Simulation summary

| Compound | Case | Functional | Remark | Result |
|---|---|---|---|---|
| SiHCl₃ adsorbed on Si-terminated IrSi(011) (axes b < a < c) precovered with 7.6 Cl per nm² | supercell area of 1.57 nm² | rev-vdW-DF2 | - | longest Cl–Si bond in the adsorbed species 2.05 angstrom; Si–H bond length in the adsorbate 1.47 angstrom |
| SiHCl₃/NiSi₂(111) (Si termination, CO precoverage 7.8 nm⁻²) | supercell area of 1.15 nm² | rev-vdW-DF2 | the surface itself rearranges; the layer rearranges into a lower form than its reference; the layer is metastable | longest Cl–Si bond in the adsorbed species 2.06 angstrom; Si–H bond length in the adsorbate 1.48 angstrom |
| SiCl₄/TaSi₂(101̄2) (Si termination, CH₃O precoverage 6.5 nm⁻²) | supercell area of 1.53 nm² | rev-vdW-DF2 | - | longest Cl–Si bond in the adsorbed species 2.04 angstrom |